[DFT-r2SCAN] orthorhombic caesium lead bromide, +1.6% strain along [010], no Poisson relaxation: computed bandgap = 3.21 eV
[M06-SX] ilmenite-type LiNbO3 (R-3), +2% biaxial strain in the (11-20) plane: computed bandgap = 6.17 eV [lab value: unstrained LiNbO3 (R3c): band gap = 4.0 eV (approximate)]